Calculated properties

hexagonal lithium iodate (10-10), 14.0-Å-thick slab / DFT-PBEsol / CBM depth below vacuum: 3.13 eV
tetragonal Rb4HCl3 (1 1 0) (P4/mmm), 6.5-Å-thick slab / HSE06@PBE / CBM depth below vacuum: 0.80 eV
Mg2PCl (P-6m2), (11-20) surface, 13.4 Å film / DFT (r2SCAN) / CBM depth below vacuum: 3.10 eV
rhombohedral ordered Sc0.5In0.5N (11-20) (R-3m), 8.1-Å-thick slab / DFT-PBE / CBM depth below vacuum: 3.66 eV
monoclinic ordered WS1.5Se0.5 (P2/m), nanosheet, 2L / PBE0@PBE / CBM depth below vacuum: 3.01 eV
monoclinic BeSnS2 (Cm), nanosheet, 3L / r²SCAN+D3(BJ) (remark: doubtful) / CBM depth below vacuum: 4.57 eV
SrCl2 (strontium dichloride), slab cut parallel to the (010) plane, ca. 13 Å thick, outermost chlorine exchanged for fluorine / revPBE+D3(BJ) / CBM depth below vacuum: 1.25 eV
WSeTe (P63mc), sheet, 1 layer / rVV10 (remark: doubtful) / CBM depth below vacuum: 3.41 eV